Simulation summary

Formula & Space group & Method & Remark & Formation energy [eV/atom] \\
\hline
intermetallic Nb6SnBi & Pm-3 & PBEsol+SOC & doubtful: it includes the strain energy of another functional's geometry & -0.11 \\
SbSe2 & C2/m & rev-vdW-DF2 & - & -0.18 \\
Cu3BiS2Te2 & Cmm2 & r2SCAN+SOC & doubtful: it includes the strain energy of another functional's geometry & 0.04 \\
yttrium hafnium arsenide Y2HfAs3 & P-3m1 & HSE06 hybrid DFT & - & -1.59 \\
ZnInAlS4 & I-4 & r2SCAN meta-GGA & - & -1.03 \\
CdZn5S4Te2 & Cm & OFR2 & doubtful: it includes the strain energy of another functional's geometry & -0.69 \\
intermetallic Y3AgZn2 & P-3m1 & r2SCAN meta-GGA & - & -0.38 \\
Cr2Sn & I4/mmm & mBEEF & - & 0.43 \\